Computed values

When orthorhombic ordered Na₀.₂₅Rb₀.₇₅H (Pmmm) is calculated with r2SCAN meta-GGA, the theoretical smallest direct gap is 2.830 eV.